Crystal	System	Method	Remark	Bader charge of Zr (ground state) [e]
hydroxyl-covered monoclinic ZrO₂(-111) with a bridging OH density of 4.5 × 10¹⁴ cm⁻²	surface Zr atom (bonded to 6 O, and to C of the adsorbate; 1.8 Å below the adsorbate-free surface's top heavy atom) beside intact adsorbed AlEt3, coverage 0.75 per nm²	r²SCAN on r²SCAN+rVV10 geometries	a bond of the surface opens	2.62